Calculated properties

Compound, Symmetry, Case, Functional, Remark, Result
monoclinic Ba2Zn2Al, "C2/m, monoclinic", -, SOGGA, -, mean density of states in a window of roughly ±0.4 eV centred on E_F 0.666 states/eV per atom
tetragonal AuCu2SbS4, "I-42m, tetragonal", "+2% [001] uniaxial strain, lateral dimensions fixed", MGGAC, -, mean density of states in a window of roughly ±0.2 eV centred on E_F 0.052 states/eV per atom
CdMg5S4Te2, P3m1, -, r²SCAN, -, ΔH_f -1.28 eV per atom
orthorhombic ordered Ta0.5Nb0.5W, "Imm2, orthorhombic", -, PBEsol+DMFT, -, largest long-lived d-shell local moment in the paramagnetic state 0.000 μB; highest instantaneous on-site magnetic moment of the d electrons 1.709 μB; quasiparticle mass enhancement 1.025
Ga2Al3P4As, Imm2, at 4 GPa, RS-DDH, -, calculated electronic band gap 2.12 eV
tetragonal ordered Sr0.25Ca0.75S, "P4/mmm, tetragonal", uniaxially strained by +0.75% along [110], r²SCAN, -, total (electronic + ionic) dielectric constant 11.5
orthorhombic VRuCuAu, "Pmmm, orthorhombic", -, WC, doubtful, mean Fermi speed 2.840 10⁵ m/s
monoclinic CsAgAu2Se2, "C2/m, monoclinic", -, r²SCAN, -, average volume per atom 32.2 Å3/atom